DFT results

Formula  Space group  Case  Method  Remark  Result
Ta10W  C2/m  -  r²SCAN  -  lowest plasmon 20.39 eV
La2CoPtGe4  Amm2  -  r²SCAN  -  field gradient's asymmetry (Co) 0.15; field gradient Vzz (Pt) -7.01 ×10²¹ V/m²; field gradient's asymmetry (Pt) 0.75
amorphous La2O3  -  Ag on La's site  HSE  this method failed its lab check; a learned potential made the glass  standard deviation over sites of the transition level above valence band (-1/-2) 0.30 eV
MoNiP2  P63/mmc  -  r2SCAN + SOC  The undoped crystal's own electrons and holes change the coefficient by 10 μV/K or more up to 10²¹ per cm³ at 300 K, up to 10²¹ at 600 K and up to 10²¹ at 900 K, and the second set's often at heavier doping and lower temperature too. Those values, of which some even have their sign reversed, hang on the overlap, and on giving electrons and holes the same relaxation time. r2SCAN can close a real gap. HSE06 gives these bands no gap  undoped Seebeck coefficient (a, 300 K) -5 μV/K; undoped Seebeck coefficient (c, 300 K) 7 μV/K